DFT results

Ba4LiAg3Hf2S10 (P1) was studied in mBEEF (remark: doubtful: it includes the strain energy of another functional's geometry), where its formation energy per atom equals -1.62 eV per atom.
Within r2SCAN meta-GGA, orthorhombic CsRbCaH4 (Cmcm) is found to have a formation energy per atom of -0.44 eV per atom.